Computed values

vdW-DF3-opt1 predicts that a (100) film of CsAgBr2 (about 10 Å thick) has an electron affinity of 3.40 eV. SCAN predicts that a sheet of Pb3CdSSe3 (space group Imm2) (1 layer) (remark: doubtful) has an electron affinity of 3.44 eV. PBEsol+D3(BJ) predicts that the (110) face of Al2GaAs3 (space group Cmc21) (thickness t = 12.0 Å) has an electron affinity of 3.75 eV. DFT-r2SCAN gives the (11-20) face of Cd2Mg2Se3Te (space group R3m) (thickness t = 4.3 Å) an electron affinity of 3.30 eV. DFT-HSE06 gives an ultrathin sheet of MoWSeTe3 (space group Pmn21) (1L) (remark: doubtful) an electron affinity of 3.82 eV. MS-B86bl predicts that a thin (001)-oriented layer of Sr2SbBr (around 10 Å thick, {100} surface in the parent cubic setting, substitutional As on the outermost Sb sites) has an electron affinity of 1.95 eV. DFT-HSE06 gives the (100) face of SnMnTl2Te4 (space group I-42m) (thickness t = 12.6 Å) (remark: not the ground state) an electron affinity of 4.49 eV. HISS predicts that the (001) face of TlK2Cl3 (space group Immm) (thickness t = 6.7 Å) has an electron affinity of 1.06 eV. DFT-r2SCAN gives a Sb-for-Ca substitution in a sheet of CaFAt (on 1 of 8 sublattice sites) (remark: doubtful) an electron affinity of 4.09 eV. r2SCAN+D3(BJ) predicts that an ultrathin sheet of LaHBr2 (space group P63/mmc) (2-layer) has an electron affinity of 3.12 eV. DFT-HSE06 gives the (101) face of Sn3La4Sr2O2 (space group I4/mmm) (thickness t = 9.7 Å) an electron affinity of 2.30 eV. DFT (LDA) gives the (001) face of SnF3 (space group Fm-3m) (thickness t = 4.3 Å) an electron affinity of 5.06 eV.